With r²SCAN+rVV10, we obtain for NpBaNa2Br8 (P2/m) a magnetic moment of 0.00 μB/atom.
Calculations on Tl4K2O7 (P-31m) with r2SCAN meta-GGA yield a formation energy of -0.96 eV/atom.
With r²SCAN+U, we obtain for V2P3O12 (P21/c) a mean Bader charge (V) of 2.44 e, a mean Bader charge (P) of 3.91 e and a mean Bader charge (O) of -1.38 e.
With r2SCAN meta-GGA, we obtain for V2WIr5 (Pbam) a calculated band gap of 0.00 eV.
Calculations on Ca3Si3O10H2 (P-1) with r2SCAN meta-GGA yield an energy above hull of 0.0 meV/atom, a cohesive energy of 5.87 eV/atom and a density of 2.90 g/cm³. Experimentally, it has a density of 2.89 g/cm³ (rosenhahnite, directly measured).
Calculations on Sn3Ta2Y4C3 (C2/c) with r2SCAN meta-GGA yield a mean Bader basin volume (Y) of 15.1 Å³, a mean Bader basin volume (Ta) of 15.9 Å³, a mean Bader basin volume (Sn) of 30.9 Å³ and a mean Bader basin volume (C) of 16.2 Å³.
With r2SCAN meta-GGA, we obtain for Ru2NdB2 (Fddd) a bulk modulus of 185 GPa.
Calculations on Ga2ZnCu5 (I4/mmm) with r2SCAN meta-GGA yield an interband ε2 (3 eV) of 7.7 and an interband ε2 (5 eV) of 7.1.
Calculations on Sn4Ni2Y3 (C2/m) with r2SCAN meta-GGA yield an interband ε2 (3 eV) of 15 and an interband ε2 (5 eV) of 9.4.
With r2SCAN meta-GGA, we obtain for ZnBa2F6 (P21/c) an energy above hull of 41 meV/atom, a cohesive energy of 4.83 eV/atom and a density of 4.91 g/cm³.
With r²SCAN+rVV10, we obtain for C28H24CoN4O10 (P-1) a mean Bader charge (N) of -0.71 e, a mean Bader charge (H) of 0.21 e, a mean Bader charge (Co) of 1.45 e, a mean Bader charge (C) of 0.23 e and a mean Bader charge (O) of -1.01 e.
Calculations on MgV2P2O10H2 (P-1) with r²SCAN+U yield an electron density of states mass of 16 m_e, an effective density of conduction states at 300 K of 1.6e+21 per cm³, a distance to the next conduction band of its spin of 0.14 eV, a hole mass of 28 m_e, a hole density of states mass of 16 m_e and an effective density of valence states at 300 K of 1.6e+21 per cm³.
Calculations on Ba2Pd3SnSb4 (P-4m2) with r²SCAN+rVV10 yield a states at the Fermi level per eV per atom of its element (Ba 5d) of 0.20, a states at the Fermi level per eV per atom of its element (Pd 4d) of 0.25, a states at the Fermi level per eV per atom of its element (Sn 5s) of 0.12, a states at the Fermi level per eV per atom of its element (Sn 5p) of 0.17, a states at the Fermi level per eV per atom of its element (Sb 5s) of 0.039 and a states at the Fermi level per eV per atom of its element (Sb 5p) of 0.39.
With r2SCAN meta-GGA, we obtain for Sc4RhPd2Ga (R-3m) a shear modulus of 40.6 GPa, a Young's modulus of 109 GPa, a Poisson ratio of 0.34, a density of 6.59 g/cm³, a hydrostatic bulk modulus of 117 GPa and a universal anisotropy index of 0.29.
With r2SCAN meta-GGA, we obtain for Ba3CaGa4 (C2/m) a volume of 36.7 Å³/atom.
With r2SCAN meta-GGA, we obtain for Pd2NiMg3 (P-3m1) a plasma frequency of 6.46 eV, a rms Fermi velocity of 7.11 ×10⁵ m/s, a resistivity times mean free path of 9.52 ×10⁻¹⁶ Ω m², a lowest plasma frequency of 6.43 eV, a highest plasma frequency of 6.47 eV and a resistivity times mean free path along best axis of 9.44 ×10⁻¹⁶ Ω m².
Calculations on SnAg3 (P63/mmc) with r2SCAN meta-GGA yield a bulk modulus of 89 GPa.
Calculations on WMgSrRaO6 (F-43m) with r²SCAN shifted to the HSE06 gap yield a refractive index at long wavelengths of 2.07, an electronic permittivity of 4.30, a refractive index at 589 nm of 2.13, a Abbe number of 27, an onset of direct absorption at 1 per μm of 4.63 eV and a calculated onset above band gap of 0.29 eV.
Calculations on Mg2K2RbF7 (I4/mmm) with r2SCAN meta-GGA yield a nearest neighbours (Mg–F) of 1.98 Å, a nearest neighbours (K–F) of 2.62 Å and a nearest neighbours (Rb–F) of 2.83 Å.
With r²SCAN+rVV10, we obtain for MnNiCuSe3 (P21/m) a resistivity times mean free path along worst axis of 70.5 ×10⁻¹⁶ Ω m² and a spin polarisation of current of 37 %.
With HSE06 hybrid DFT, we obtain for VTl2I4Br2 (C2/m) a sizes of the largest moments within atomic spheres (V) of 1.12 μB.
Calculations on DyMoB4 (Pbam) with r2SCAN meta-GGA yield a mean Bader charge (Dy) of 1.67 e, a mean Bader charge (Mo) of 0.75 e and a mean Bader charge (B) of -0.61 e.
With r2SCAN meta-GGA, we obtain for RaNaBO3 (C2/m) a formation energy of -2.67 eV/atom.
Calculations on Ca7Bi3N2 (I4/mmm) with r²SCAN+rVV10 yield a mean Bader charge (Ca) of 1.38 e, a mean Bader charge (Bi) of -1.90 e and a mean Bader charge (N) of -1.99 e.